Within DFT-r2SCAN, an O atom (bonded to 2 In and 1 Zn; 3.84 Å from the defect) at an O vacancy (charge +2; the missing O was bonded to 2 In and 1 Zn; nearest metals In at 2.2 Å, Zn at 2.5 Å, Ga at 2.9 Å, In at 3.4 Å and Zn at 3.5 Å) in amorphous InGaZnO4 quenched at 3 K/ps (remark: such values missed their lab check; a learned potential made the glass) is found to have a C_Q (e²qQ/h) of ¹⁷O of 5.51 MHz and an EFG asymmetry parameter η of 0.38.

Within LAK on r2SCAN geometries, an O atom (bonded to 2 Ga and 1 Zn; 3.42 Å from the defect) at interstitial H (charge -1; as H on metal; nearest metals Ga at 1.7 Å, Ga at 1.8 Å, Ga at 3.2 Å, Ga at 3.3 Å and Ga at 3.6 Å) in a-GaZnO (Ga:Zn = 2:1) (remark: such values missed their lab check; a learned potential made the glass; usually not the lowest form at this charge; includes a lasting rearrangement of the glass) is found to have a C_Q (e²qQ/h) of ¹⁷O of 3.92 MHz.

Within HSE06 on r2SCAN geometries, an O atom (bonded to 2 In and 1 Ga; 3.70 Å from the defect) at interstitial H (charge +1; as a hydroxyl; nearest metals In at 2.5 Å, In at 2.6 Å, In at 2.8 Å, Ga at 3.1 Å and In at 3.1 Å) in a-InGaZnO (In:Ga:Zn = 4:1:1) (remark: such values missed their lab check; a learned potential made the glass) is found to have a C_Q (e²qQ/h) of ¹⁷O of 5.56 MHz.

An O atom (bonded to 4 In; 2.72 Å from the defect) at interstitial H (charge -1; as H on metal; nearest metals Zn at 1.6 Å, In at 2.0 Å, In at 2.4 Å, Zn at 2.8 Å and Ga at 3.7 Å) in a-InGaZnO (In:Ga:Zn = 2:1:1) was studied in DFT-r2SCAN (remark: such values missed their lab check; a learned potential made the glass; usually not the lowest form at this charge; includes a lasting rearrangement of the glass), where its C_Q (e²qQ/h) of ¹⁷O equals 1.70 MHz and its EFG asymmetry parameter η equals 0.21.

Within LAK on r2SCAN geometries, an O atom (bonded to 3 In and 1 Ga; to 2 In and 1 Ga without the defect; 2.97 Å from the defect) at interstitial H (charge +1; as a hydroxyl; nearest metals Zn at 2.4 Å, In at 2.5 Å, Zn at 2.6 Å, In at 2.7 Å and Ga at 3.0 Å) in a-InGaZnO (In:Ga:Zn = 4:2:3) (remark: such values missed their lab check; a learned potential made the glass) is found to have a C_Q (e²qQ/h) of ¹⁷O of -1.92 MHz.

Within DFT-r2SCAN, an O atom (bonded to 2 Ga and 2 Zn; to 2 Ga and 1 Zn without the defect; 2.92 Å from the defect) at an O vacancy (charge +2; the missing O was bonded to 1 Ga and 2 Zn; nearest metals Zn at 2.1 Å, Ga at 2.5 Å, Zn at 2.5 Å, Ga at 2.6 Å and Ga at 3.7 Å) in a-GaZnO (Ga:Zn = 1:2) (remark: such values missed their lab check; a learned potential made the glass) is found to have a C_Q (e²qQ/h) of ¹⁷O of -3.86 MHz and an EFG asymmetry parameter η of 0.59.

Within HSE06 on r2SCAN geometries, an O atom (bonded to 4 Ga; 2.34 Å from the defect) at an O vacancy (charge 0; the missing O was bonded to 3 Ga; nearest metals Ga at 1.3 Å, Ga at 1.7 Å, Ga at 2.4 Å, Ga at 3.3 Å and Ga at 3.7 Å) in am-Ga2O3 (remark: such values missed their lab check; a learned potential made the glass) is found to have a C_Q (e²qQ/h) of ¹⁷O of -2.08 MHz.

An O atom (bonded to 2 In and 1 Ga; 3.17 Å from the defect) at an O vacancy holding one H (charge +1; as H on metal; the missing O was bonded to 1 In, 1 Ga and 2 Zn; nearest metals Zn at 1.9 Å, Zn at 1.9 Å, In at 2.3 Å, Ga at 2.9 Å and Ga at 3.6 Å) in amorphous In-Ga-Zn oxide (In:Ga:Zn = 1:1:2) was studied in DFT-r2SCAN (remark: such values missed their lab check; a learned potential made the glass), where its C_Q (e²qQ/h) of ¹⁷O equals 4.74 MHz and its EFG asymmetry parameter η equals 0.41.

An O atom (bonded to 2 In and 2 Zn at 1.93 to 2.39 Å) in amorphous In-Zn oxide (In:Zn = 2:1) (defect-free, quenched sample 1) was studied in LAK on r2SCAN geometries (remark: such values missed their lab check; a learned potential made the glass), where its C_Q (e²qQ/h) of ¹⁷O equals 1.13 MHz.

An O atom (neighbours In at 2.00 Å (which has 6 O), In at 2.10 Å (6 O), In at 2.10 Å (5 O); 3.4 Å from the defect) at an O vacancy (charge 0; the missing O was bonded to 2 In and 2 Zn; nearest metals Zn at 1.6 Å, In at 1.7 Å, In at 2.4 Å, Zn at 2.4 Å and Zn at 3.7 Å) in amorphous In-Ga-Zn oxide (In:Ga:Zn = 2:1:3) was studied in DFT-r2SCAN (remark: such values missed their lab check; a learned potential made the glass), where its C_Q (e²qQ/h) of ¹⁷O equals 5.03 MHz and its EFG asymmetry parameter η equals 0.35.

An O atom (bonded to 1 In and 2 Ga at 1.85 to 2.11 Å) in a-InGaZnO (In:Ga:Zn = 2:2:1) (defect-free, melt-quenched sample 7) was studied in HSE06 on r2SCAN geometries (remark: such values missed their lab check; a learned potential made the glass), where its C_Q (e²qQ/h) of ¹⁷O equals 4.84 MHz.

An O atom (bonded to 1 In, 1 Ga and 2 Zn; 2.89 Å from the defect) at an O vacancy (charge +2; the missing O was bonded to 1 Ga and 2 Zn; nearest metals Zn at 1.9 Å, Ga at 2.4 Å, Zn at 2.5 Å, Ga at 2.8 Å and Zn at 3.6 Å) in a-InGaZnO (In:Ga:Zn = 1:3:6) was studied in LAK on r2SCAN geometries (remark: such values missed their lab check; a learned potential made the glass), where its C_Q (e²qQ/h) of ¹⁷O equals 4.29 MHz.

Within DFT-r2SCAN, an O atom (bonded to 4 Zn; 3.09 Å from the defect) at an O vacancy holding one H (charge +1; as H on metal; the missing O was bonded to 2 In and 2 Zn; nearest metals Zn at 2.2 Å, In at 2.2 Å, Zn at 2.6 Å, Zn at 2.6 Å and In at 2.7 Å) in a-InGaZnO (In:Ga:Zn = 5:1:6) (remark: such values missed their lab check; a learned potential made the glass) is found to have a C_Q (e²qQ/h) of ¹⁷O of -2.64 MHz and an EFG asymmetry parameter η of 0.87.

An O atom (bonded to 1 In and 2 Ga at 1.84 to 2.18 Å) in a-InGaO (In:Ga = 3:1) (defect-free, melt-quenched sample 3) was studied in DFT-r2SCAN (remark: such values missed their lab check; a learned potential made the glass), where its C_Q (e²qQ/h) of ¹⁷O equals 3.83 MHz and its EFG asymmetry parameter η equals 0.71.

Within HSE06 on r2SCAN geometries, an O atom (bonded to 3 In and 1 Zn at 2.02 to 2.61 Å) in a-InGaZnO (In:Ga:Zn = 3:1:1) (defect-free, melt-quenched sample 4) (remark: such values missed their lab check; a learned potential made the glass) is found to have a C_Q (e²qQ/h) of ¹⁷O of 3.32 MHz.

An O atom (bonded to 1 In and 2 Ga; 3.15 Å from the defect) at an O vacancy holding two H (charge +2; as one H on metal and a hydroxyl; the missing O was bonded to 2 In and 1 Ga; nearest metals Ga at 1.9 Å, In at 2.1 Å, In at 2.2 Å, Ga at 3.2 Å and Ga at 3.2 Å) in a-InGaZnO (In:Ga:Zn = 1:3:2) was studied in DFT-r2SCAN (remark: such values missed their lab check; a learned potential made the glass), where its C_Q (e²qQ/h) of ¹⁷O equals 5.55 MHz and its EFG asymmetry parameter η equals 0.10.